DFT results

r2SCAN with HSE06 band edges predicts that P on C's site in 3C-SiC [F-43m] (remark: further charges may be stable) has a transition level below conduction band (+1/0) of 0.04 eV. When SiC (6H, P63mc) is measured, the defect level below the conduction band is 80 meV (for P, donor, hexagonal site).
r2SCAN with HSE06 band edges gives a strontium self-interstitial in barium strontium oxide (Ba5SrO6) [#12] (remark: further charges may be stable) a transition level below conduction band (+2/+1) of 0.01 eV, a transition level above valence band (+1/0) of 3.48 eV and a transition level below conduction band (+1/0) of 0.00 eV.